DFT results

According to optB88-vdW//rev-vdW-DF2, CH3C(CH2)CH2 adsorbed on Si-terminated Mo3Si(110) (remark: the same calculation in rev-vdW-DF2 missed its lab check) has a reaction energy of formation from gaseous CH$_4$ and gaseous H$_2$ of 2.73 eV.
According to HSE06, oxygen vacancy (V_O) close to the interface between amorphous HfO$_2$ and amorphous In$_2$O$_3$ (z = 0.7 Å into a-HfO$_2$ (z = 0 at interface 2), bonding neighbors: 2 Hf, 2 In, E$_F$ = 0 at the a-In$_2$O$_3$ VBM, O$_2$ molecules as chemical potential reference) (remark: one site in one model; a nearby site is lower; a lower state of another sort isn't counted; not converged with the cell's size; a lower structure may be missing; not checked against measurements) has a defect formation energy in charge state +2 of -1.69 eV.
According to RPBE//rev-vdW-DF2, H adatom on Ru(0001) precovered with 5.9 NH per nm² (cell cross-section 1.02 nm^2) (remark: the same calculation in rev-vdW-DF2 missed its lab check on clean surfaces) has a formation energy E$_f$ with respect to gaseous H$_2$ of -0.44 eV and a ΔE$_{ads}$ relative to the clean surface (positive = weaker adsorption) of 0.03 eV.
At the optB88-vdW//rev-vdW-DF2 level, CH adsorbed on Rh(111) already carrying 23.8 B adatoms per square nanometre (cell cross-section 1.01 nm^2) (remark: the same calculation in rev-vdW-DF2 missed its lab check on clean surfaces; the surface itself rearranges; the layer rearranges into a lower form than its reference) shows a reaction energy of formation from gaseous CH$_4$ and gaseous H$_2$ of 0.52 eV and a ΔE$_{ads}$ relative to the clean surface (positive = weaker adsorption) of -0.14 eV.
According to optB88-vdW//rev-vdW-DF2, CHNCH adsorbed on the Al/Co termination of CoAl(110) (remark: the same calculation in rev-vdW-DF2 missed its lab check) has a formation energy taking CH$_4$(g), NH$_3$(g) and H$_2$(g) as reference states of 3.11 eV.
At the HISS level, the F_O defect in a-In-Ga-Zn-O with a cation ratio of In:Ga:Zn = 3:2:1 (relative to half a molecule each of F$_2$ and O$_2$, electron chemical potential at the CBM, O site with original nearest neighbours Ga at 1.88, 1.89 Å and In at 2.25, 2.29 Å) (remark: a learned potential made the glass; not checked against measurements; one site in one model) shows a formation energy in charge state +1 of -0.02 eV.
According to HSE06, the Cl_O defect in a-In-Ga-Zn-O with a cation ratio of In:Ga:Zn = 1:2:1 (at an O site with original bond lengths of 1.84 and 1.87 Å (Ga–O) and 2.33 Å (Zn–O), E$_F$ at the CBM, relative to ½Cl$_2$ and ½O$_2$) (remark: a learned potential made the glass; not checked against measurements; one site in one model) has a formation energy in charge state +1 of 1.17 eV and a formation energy in charge state -1 of 2.85 eV.
At the rev-vdW-DF2 level, Ru(acac)2 adsorbed on Al-terminated RuAl(100) (acac: acetylacetonate) (remark: this method missed its lab check) shows a formation energy relative to Ru(s), CH$_4$(g), H$_2$O(g) and H$_2$(g) of 6.42 eV.
At the rev-vdW-DF2 level, Ta(CH3)Cl2 adsorbed on Al-terminated Al3Ta(110) (remark: this method missed its lab check) shows a formation energy relative to Ta(s), CH$_4$(g), HCl(g) and H$_2$(g) of -2.08 eV.
At the DD-PBE0 level, interstitial O in amorphous In-Ga-Zn oxide (In:Ga:Zn = 3:1:2) (at a site where it rests at charge 0 as a peroxide ion, with O bonded to Ga at 1.95 Å, Zn at 2.38 Å, and O bonded to Zn at 1.98 Å, In at 2.40 Å, In at 2.50 Å, Fermi level at the conduction band minimum, against ½O2) (remark: a learned potential made the glass; not checked against measurements, and a related check on crystals missed; a single hole may be bound too weakly; one site in one model; includes a lasting rearrangement of the glass) shows a formation energy in charge state -1 of -0.04 eV.
At the RPBE//rev-vdW-DF2 level, SiFI2(ads) on the mixed Si–Ti termination of C54-TiSi2(131) (unit cell edges a < b < c) (remark: the same calculation in rev-vdW-DF2 missed its lab check) shows an energy of formation from HF(g), SiH$_4$(g), HI(g) and H$_2$(g) of -3.70 eV.
According to rev-vdW-DF2, the cyclo-CH(SiI$_2$)CHCHCHCH adsorption structure on Ti$_5$Si$_3$(0001) with Si/Ti surface termination (remark: this method missed its lab check; the surface itself rearranges; the program warned about an electronic state) has an energy of formation from HI(g), SiH$_4$(g), CH$_4$(g) and H$_2$(g) of 1.21 eV.
At the optB88-vdW//rev-vdW-DF2 level, Zr(MeCp) adsorbed on Si-terminated ZrSi2(021) (axes c < a < b) (remark: the same calculation in rev-vdW-DF2 missed its lab check) shows a reaction energy of formation from solid zirconium, gaseous CH$_4$ and gaseous H$_2$ of 3.12 eV.
According to rev-vdW-DF2, adsorbed CH$_3$NC(CH$_3$)NCH$_2$O on Cu(111) (remark: this method missed its lab check) has an energy of formation from CH$_4$(g), NH$_3$(g), H$_2$O(g) and H$_2$(g) of 4.54 eV.
According to rev-vdW-DF2, SiCl$_2$F adsorbed on the Ni/Si termination of NiSi(111) (remark: this method missed its lab check) has an energy of formation from HF(g), SiH$_4$(g), HCl(g) and H$_2$(g) of -3.90 eV.
At the RPBE//rev-vdW-DF2 level, CH2NC(CH3)NC adsorbed on Co/Si-terminated CoSi(100) (remark: the same calculation in rev-vdW-DF2 missed its lab check) shows a formation energy taking CH$_4$(g), NH$_3$(g) and H$_2$(g) as reference states of 6.67 eV.